Calculated properties

Within r2SCAN+rVV10, t-KNbO3(001) (space group P4mm) between VN(001) electrodes in short circuit (16 cation planes thick, ending in NbO2 below and KO above, rock-salt VN strained to fit the film, started as one domain, polarized away from the top interface, at the interface that the polarization points toward) (remark: not checked against measurements) is found to have an interfacial O–V contact density (O in the film, V in the electrode) of 12.7 per nm², a length of the shortest contact between oxygen in the film and vanadium in the electrode of 2.03 angstrom, an average contact length d_avg from oxygen in the film to vanadium in the electrode of 2.06 angstrom, an interfacial Nb–N contact density (Nb in the film, N in the electrode) of 6.3 per nm², a length of the shortest contact between niobium in the film and nitrogen in the electrode of 2.21 angstrom and an average contact length d_avg from niobium in the film to nitrogen in the electrode of 2.21 angstrom.
a T-phase (P4mm) KNbO3 (001) layer between two grounded V (001) contacts (16 cation planes thick, ending in NbO2 below and KO above, bcc V strained to fit the film, abrupt single-domain model, polarized away from the top interface, at the interface that the polarization points away from) was studied in r2SCAN+rVV10 (remark: not checked against measurements; the electrode is strained by up to 5.8%), where its interfacial O–V contact density (O in the film, V in the electrode) equals 6.3 per nm², its length of the shortest contact between oxygen in the film and vanadium in the electrode equals 1.75 angstrom, its average contact length d_avg from oxygen in the film to vanadium in the electrode equals 1.75 angstrom, its interfacial K–V contact density (K in the film, V in the electrode) equals 31.7 per nm², its length of the shortest contact between potassium in the film and vanadium in the electrode equals 2.76 angstrom and its average contact length d_avg from potassium in the film to vanadium in the electrode equals 3.41 angstrom.